Simulation summary

BaAgZn6 (P4/mmm) by GGA-PBEsol => average volume per atom 19.8 Å^3/atom
Zr2InZn (P4/mmm) by GGA-PBEsol => ΔH$_{f}$ -0.33 eV/atom